Simulation summary

Within r2SCAN meta-GGA, Sn2Sc2La2O (I4/mmm, no. 139) is found to have a small-sphere absorption in water over the 400–700 nm range of 16 μm²/μm³ and a small-sphere absorption in water over the 700–1350 nm range of 5.5 μm²/μm³.
NbB5O10 (P2_1/c, no. 14) was studied in r2SCAN shifted to the HSE06 gap, where its direct absorption onset at α = 1 μm⁻¹ equals 5.20 eV, its theoretical E_onset − E_g equals 0.00 eV, its direct absorption onset at α = 10 μm⁻¹ equals 5.29 eV, its direct absorption coefficient at 589 nm equals 0.00 per μm and its theoretical maximum power conversion efficiency of a 0.5 μm thick solar cell from direct absorption equals 0.0 %.
Within r2SCAN meta-GGA, Sn3NiHf5 (P6_3/mcm, no. 193) is found to have an elastic constant C11 of 218 GPa, an elastic constant C12 of 101 GPa, an elastic constant C13 of 70.2 GPa, an elastic constant C33 of 220 GPa and an elastic constant C44 of 65.1 GPa.
thallium hexafluorophosphate (R-3, no. 148) was studied in r2SCAN shifted to the HSE06 gap, where its refractive index for 589 nm light polarised normal to the c axis equals 1.55 and its refractive index along the c axis at 589 nm equals 1.56.
Within r2SCAN meta-GGA, Fe2ScLaGe2C (Cm, no. 8) is found to have an elastic constant C44 of 74.8 GPa, an elastic constant C55 of 48.4 GPa, an elastic constant C66 of 51.8 GPa, an elastic constant C15 of 11.3 GPa, an elastic constant C25 of 7.6 GPa and an elastic constant C35 of -17.0 GPa.
Na2SrZnBi2 (Pmc21) was studied in HSE06 hybrid DFT, where its theoretical band gap equals 0.00 eV.
ZnPm6Si2S14 (P3, no. 143) was studied in r2SCAN shifted to the HSE06 gap, where its long-wavelength refractive index equals 2.53, its electronic part of the relative permittivity (ε_el) equals 6.41, its real part of the complex refractive index at 589 nm equals 2.68, its zero-frequency electronic birefringence Δn(0) equals 0.014, its birefringence at 589 nm equals 0.020 and its V-number equals 14.
CuCoLa2 (P4/mmm, no. 123) was studied in r2SCAN meta-GGA, where its L* (CIELAB colour) equals 77, its a* coordinate in CIELAB color space equals -5, its CIELAB b* (+ yellow, − blue) equals -4 and its colour coordinate C* (CIELAB) equals 6.